Simulation summary

compound, functional, remark, result
adsorbed cyclo[C(C(C)(CH₃))CHCC(CH₂)CHCH] on the Ru(0001) surface, rev-vdW-DF2, -, "net Bader charge of the adsorbate -1.20 e; adsorbate-induced work function change, one adsorbate per 1.59 nm² -0.70 eV; largest harmonic frequency of the adsorbed species 3088 cm⁻¹"
dissociative attachment process e + CHF₂Br → H⁻ + CF₂Br in the gas phase, B2GP-PLYP-D3(BJ)//ωB97X-D3(BJ), not checked against measurements, thermochemical threshold at 0 K 3.66 eV